Simulation summary

[DFT-r2SCAN] amorphous indium gallium zinc oxide with an atomic ratio of In:Ga:Zn = 1:1:2, Zn atom (bonded to 4 O and 1 H; to 5 O without the defect; 1.62 Å from the defect) at an O vacancy holding one H (charge -1; as H on metal; the missing O was bonded to 1 Ga and 2 Zn; nearest metals Zn at 1.6 Å, Zn at 1.9 Å, Ga at 2.0 Å, Zn at 2.9 Å and Ga at 3.3 Å) (remark: such values missed their lab check; a learned potential made the glass; it may ionize in a larger cell; metals trap two of the electrons, and in HSE06 such forms are almost never as stable as charge +1): zinc-67 quadrupolar coupling C_Q = 13.6 MHz, EFG asymmetry parameter η = 0.71
[r2SCAN on r2SCAN+rVV10 geometries] α-cristobalite SiO₂ (101) with silanol number α_OH = 4.9 nm⁻² (single silanols), Si atom (in C3H9O3Si; bonded to 3 C, and to O of the surface) of the adsorbed product of the step O-SiMe3* + O3 → O-SiMe2(CH2-OOOH)* (earlier: SiMe3(NMe2) binds at O-H and loses NMe2 as HNMe2), at a coverage of 0.61/nm² (remark: the product may have lower forms): initial-state Bader charge of Si (no core hole) = 2.90 e, final-state Bader charge of Si, including the core-hole charge = 2.19 e, change in adsorbate Bader electron population from the ground state to the core-hole state (overestimates electron transfer) = 0.20
[r2SCAN+rVV10] organosilicate glass (SiCOH) with CH3/Si = 2/3 (Si₂₇C₁₈O₄₅H₅₄ model), reaction Si-CH3 + NH3 → Si-NH2 + CH4 of one molecule with one Si-CH3 bond, transition-state structure for one Si–C bond (initially 1.83 Å) chosen for its low-lying TS, where the attacked Si has 3 O and 1 C neighbors and the leaving C has 3 H and 1 Si, at 110°, 110° and 112° to the bond (remark: the glass is a bond-switching model): imaginary-mode wavenumber with the rest of the host held rigid = 1295 cm⁻¹, Si···C separation of the attacked centre and the leaving atom = 2.29 angstrom, Si(attacked)–N(molecule) distance = 1.83 angstrom, distance d(N–H) between the molecule's N and the H being transferred = 1.22 angstrom, distance between the leaving C and the transferred H = 1.49 angstrom
[DFT-PBEsol] Ag (Fm-3m), Ru on Ag's site (remark: this method missed its lab check): trace of the relaxation volume tensor = -3.6 Å3, strain derivative of the formation energy under tensile biaxial strain in the (111) plane = 30 meV/%, strain derivative of the defect formation energy under uniaxial tension along [100] = 4 meV/%
[ωB97M-V//ωB97X-D3(BJ)] the gas-phase dissociation AlH3(AsH3)⁻ (in loosely held pieces) → AlH3⁻ + AsH3 (remark: not checked against measurements): dissociation energy at 0 K = 0.77 eV
[RPBE] Si_3≡C• defect near the interface of SiO₂ on the polar faces of 4H-SiC, 0.8 Å into the 4H-SiC from interface 2, the C face, (000-1), of 4H-SiC against SiO2, total charge 0, reaction: C• + H2 → C-H + H (remark: one path at one site in one model; the same calculation in HSE06 missed its lab check): IS energy referenced to the separated reactants, neutral dangling bond and gas-phase H₂ = 0.19 eV, ΔE_TS vs. DB⁰ + H₂(g) = 0.98 eV, FS energy referenced to the separated reactants, neutral dangling bond and gas-phase H₂ = 0.52 eV, reaction energy for infinitely separated reactants and products = 0.38 eV
[r2SCAN + Boltzmann transport with electron-phonon scattering] L12 YPd₃ (Pm3̄m) (remark: this method missed its lab check): ρ_ph(295 K) = 6.75 μΩ-cm, electron mean free path λ at 295 K, from the ρλ product and the phonon-limited resistivity = 24.6 nm
[PBE0-D3(BJ)/SMD//B3LYP-D4] Ge cluster model GeH(GeH₃)F-GeH₃ undergoing Ge-Ge oxidation by peroxyacetic acid in water, with 3 extra explicit solvent waters and 1 molar etchant, an alternative (concerted oxidation) to the lowest-lying pathway found (remark: this method missed its lab check; ωB97M-V's barriers for Ge and SiGe are far above those from measured etch rates): activation free energy at 25 °C (largest rise from the reactants or any earlier minimum) = 108.1 kJ/mol
[RPBE//PBE0-D3(BJ)] gas-phase reaction Al(CH3CH(CH2)CH3)2(hfac) → Al(CH3CH(CH2)CH3)(hfac)(CH3) + CH3CHCH2, hfac: hexafluoroacetylacetonate (remark: the same calculation in ωB97M-V missed its lab check on main-group barriers): activation enthalpy ΔH‡ at 298 K, one step = 202.0 kJ/mol
[r2SCAN+rVV10] BPSG (Si₂₈B₆P₄O₇₅ model, Si:B:P = 14:3:2), reaction Si-O + H2O → Si-OH + H-O of one molecule with one Si-O bond, site-averaged over 3 representative bonds (remark: this method missed its lab check on reaction energies; the glass is a bond-switching model): E(product) − E(empty glass) − E(free molecule) = 0.23 eV
[ωB97M-V//r2SCAN+rVV10] EtSH adsorbed on Si(100)-(2×1), with one NH2 and one H on each dimer, and every NH2 on the same side of the row, coverage 0.85 per nm², intact (remark: not checked against measurements): adsorption energy, defined as E(adsorbate/surface) − E(surface) − E(free adsorbate) = -0.43 eV
[RPBE on r2SCAN geometries] molybdenum silicide MoSi₂ (I4/mmm), Si vacancy at the (110) stacking fault, one half-crystal displaced by 1/4[11̄1] relative to the other (remark: not checked against measurements): segregation energy at the site closest to the fault plane (negative = bound) = -0.608 eV
[r2SCAN on r2SCAN+rVV10 geometries] free-standing (100) slab of monoclinic (P21/c) HfO₂ with 6 cation layers, bare surfaces (remark: not checked against measurements): surface energy σ (mean of both faces) = 1.97 J/m^2, total energy relative to the bulk m-phase (P21/c) = 556.0 meV per cation, abs(E_vac(top face) − E_vac(bottom face)) = 0.00 eV
[RPBE//rev-vdW-DF2] Rh(111): O₂* → 2 O*: barrier height from the adsorbed reactant to the transition state = 0.11 eV, apparent activation energy relative to the gas-phase reactant = -0.81 eV
[a collision-limit estimate on r2SCAN-D4//PBE0-D3(BJ) with Lindemann falloff] gas-phase reaction SiClI3 → SiClI2 + I (remark: not checked against measurements): log₁₀ k_ub (s⁻¹), upper bound at T = 300 °C and p(N₂) = 100 Pa = -8.4
[PBE0-D3(BJ)] gaseous TaI3: minimum Ta–I distance between the central atom and the ligands = 2.602 angstrom, r_max(Ta–I) between the central atom and its ligands = 2.623 angstrom, q(Ta) from IAO population analysis, central atom = 0.68 e, QTAIM charge on the central Ta atom = 1.42 e
[HSE06 on r2SCAN geometries] low-density a-InGaZnO₄ (ρ = 5.53 g/cm³), H on metal at an O vacancy holding two H (charge 0) (remark: such values missed their lab check, which had only other elements; a learned potential made the glass; some sites aren't minima in HSE06; some sites include a lasting rearrangement of the glass): ²H C_Q magnitude (mean of 16 sites) = 0.069 MHz, min abs(C_Q) for ²H over 16 sites = 0.041 MHz, ²H nuclear quadrupole coupling constant C_Q (absolute value, maximum over 16 sites) = 0.088 MHz, site-to-site variation in the absolute ²H quadrupole coupling constant C_Q (1σ, 16 sites) = 0.012 MHz, size of the quadrupole coupling C_Q of ²H (mean over the 3 sites where it's bonded to 1 Ga and 1 Zn) = 0.082 MHz, size of the quadrupole coupling C_Q of ²H (mean over the 3 sites where it's bonded to 1 In) = 0.066 MHz
[HSE06 + one-dimensional multiphonon theory] β-Si₃N₄ (P6₃/m), Si_N, at the N site with 3 Si neighbors (average distance 1.74 Å), spin moment 1 μB in the 0 charge state and 0 μB in the -1 charge state, with the 0 charge state in a metastable structure (remark: one charge is never the lowest (negative U); such values missed their lab check badly, and real capture can be far faster): electron capture cross-section σ_n at room temperature via direct multiphonon emission, defect charge q = 0 before capture = 8.2e-24 cm², electron capture cross-section σ_n at 150 K via direct multiphonon emission, defect charge q = 0 before capture = 1.3e-24 cm², electron capture cross-section σ_n at 450 K via direct multiphonon emission, defect charge q = 0 before capture = 5.4e-23 cm², electron capture coefficient C_n at room temperature by direct multiphonon capture, initial charge state 0 = 1.1e-16 cm³/s, local Arrhenius activation energy of the electron-capture cross-section σ_n at about 300 K, trap charge 0 before capture = 0.10 eV
[HSE06 on r2SCAN geometries] gallium nitride GaN (P6₃mc), TSD with Burgers vector 1c, Burgers vector [0001], line along [0001], core structure: double 6 ring, with bonds between like atoms, dipole array with cores 19 Å apart (remark: the same calculation in r2SCAN missed its lab check): dislocation core energy difference from the r2SCAN lowest-energy core reconstruction = 0.022 eV/Å
[B2GP-PLYP-D3(BJ)//ωB97X-D3(BJ)] Al(SH)₃(g) dissociating to Al(SH)₂(g) and SH(g) (remark: not checked against measurements): D_0 = 3.90 eV
[DFT-r2SCAN] titanium nitride TiN (Fm3̄m), under isotropic tensile stress (remark: run without spin, though a magnetic state lies lower at the highest stress; past the first instability in r2SCAN): Ti-N bond length (most elongated bond) at an average linear strain of 18% = 2.497 angstrom, Ti-N bond length (most elongated bond) at an average linear strain of 20% = 2.539 angstrom, Ti-N bond length (most elongated bond) at an average linear strain of 22% = 2.581 angstrom
[HSE06 on r2SCAN geometries] In₂O₃ in the amorphous phase, H atom (of a hydroxyl; nearest O at 0.993 and 1.65 Å; its O has In at 2.20 Å (which has 4 O), In at 2.50 Å (6 O), In at 2.52 Å (6 O)) at interstitial H (charge -1; as a hydroxyl; nearest metals In at 2.3 Å, In at 2.6 Å, In at 2.7 Å, In at 2.8 Å and In at 3.0 Å) (remark: such values missed their lab check, which had only other elements; a learned potential made the glass; it may ionize in a larger cell; metals trap two of the electrons, and in HSE06 such forms are almost never as stable as charge +1; includes a lasting rearrangement of the glass): ²H QCC (C_Q) = 0.212 MHz, EFG asymmetry parameter η = 0.11
[r2SCAN+rVV10 with PBEsol's Born charges and ε∞] Sc-doped rutile TiO₂ with 2 Sc replacing Ti and 1 O vacancy per 8 formula units, lowest arrangement found, (110) film clamped to the lattice of RuO2, space group Imm2, the ideal rutile cell's axes a ≤ b, single domain at 0 K and fixed strain (remark: this method missed its lab check; for one orientation of the dopants; r2SCAN+rVV10 missed a lab check of how strain shifts anatase's soft mode; undoped rutile TiO2 comes out much too soft): induced out-of-plane polarisation at a field of 1 MV/cm, in the softer sense = 1.51 μC/cm2, stored energy density U (E = 1 MV/cm, out of plane, softer polarity) = 0.75 J/cm³
[PBE0-D3(BJ)] gas-phase reaction Rh(allyl)3 + H2 → Rh(allyl)2H + propene (remark: not checked against measurements; oxidative addition wasn't searched): enthalpy of activation at 298 K (one step, relative to separated reactants) = 89.2 kJ/mol, Eyring activation entropy of one step at 298 K and 1 bar, with separated reactants as reference = -109 J/(mol K)
[LAK on r2SCAN geometries] amorphous In-Ga mixed oxide with a molar In-to-Ga ratio of 1:5, O vacancy (charge +1; the missing O was bonded to 1 In and 2 Ga; nearest metals Ga at 2.1 Å, In at 2.1 Å, Ga at 2.6 Å, Ga at 2.9 Å and Ga at 3.4 Å) (remark: not checked against measurements; a learned potential made the glass; it may ionize in a larger cell; this form is never the stable one in HSE06): second-moment width √M_2 of the full In, Ga and H ESR hyperfine envelope = 280.3 mT, overall ESR hyperfine broadening from In, Ga and H nuclei (standard deviation σ, single dominant nucleus excluded) = 31.1 mT, fractional spin participation ratio in a supercell of approximately 180 atoms = 0.072
[DFT-r2SCAN] zincblende ZnSe (F4̄3m), Hᵢ–V_Se pair, charge +1, C2v symmetry, local vibrational mode: the 2nd highest of 3, a bend or wag of H across its bonds to Zn and Zn: proportion of the vibrational mode's kinetic energy localised on the hydrogen of the defect = 0.99, angle between ⟨100⟩ and the displacement of the defect H atom = 0 degrees
[DFT-HSE06] O vacancy with added F near the interface of Al2O3 on Al0.25Ga0.75N(0001), 0.8 Å into amorphous Al₂O₃ from interface 1 (Ga face, (0001), of Al₀.₂₅Ga₀.₇₅N) (remark: one site in one model; not checked against measurements): binding energy E_b referenced to an isolated F atom, positive for a bound state, with the defect charge unchanged at +1 = 6.41 eV, F removal energy referenced to the free atom at E_F = E_v + E_g of Al₀.₂₅Ga₀.₇₅N (positive if bound) = 5.01 eV
[r2SCAN+rVV10] a-SiCN:H with 39 at.% H (modeled as Si₃₆N₂₂C₂₈H₅₄), reaction Si-C + HBr → Si-Br + H-C of one molecule with one Si-C bond, at one 1.87 Å bond picked for a low product, with the attacked Si bonded to 1 H, 1 N and 2 C, and the leaving C to 4 Si at angles of 104°, 108° and 129° to the bond (remark: not checked against measurements; the glass is a bond-switching model): relative energy ΔE of the reactant complex (free gas + empty glass = 0) = -0.44 eV
[DFT-HSE06] wurtzite ZnO containing 25 at.% cadmium relative to total cations, zero external stress, random alloy modelled by one Zn₃₆Cd₁₂O₄₈ SQS, no domain walls (remark: the same calculation in r2SCAN+rVV10 missed its lab check): d33 = 13.7 pm/V, d31 = -6.4 pm/V, d15 = -12.2 pm/V, effective piezoelectric coefficient d33,f of a clamped film along c = 6.73 pm/V
[DFT (LDA)] ZrO₂ in the tetragonal P42/nmc structure with Er replacing 6.25% of the cations, charge-balanced by vacancies on 1.56% of the O sites, Zr₃₀Er₂O₆₃ SQS supercell, one configuration, matched to the polar phase's (111) plane at +2% biaxial strain, own lowest-energy orientation (remark: not checked against measurements; the tetragonal cell is distorted, and is tetragonal only on average): orientationally averaged ε_∞ = 5.42
[a collision-limit estimate on PBE0-D3(BJ)] gas-phase reaction ZnCl2(C2H4) → ZnCl2 + C2H4 (remark: not checked against measurements; a ligand is only loosely held; at the collision or kT/h limit): log10(k∞,max/s⁻¹) at 400 °C = 13.1
[PBEsol + Boltzmann transport with a constant mean free path] potassium copper sulfide KCu₄S₃ (P4/mmm), geometry optimized at the r²SCAN level (remark: the same calculation in r2SCAN missed its lab check; so anisotropic that a polycrystal's value can lie far from the mean): apparent carrier density 1/(e·abs(⟨R_H⟩)) at 295 K = 0.602 ×10²² cm⁻³, μ_Hall/ℓ (T = 295 K, MFP ℓ in nm) = 3.51 cm² V⁻¹ s⁻¹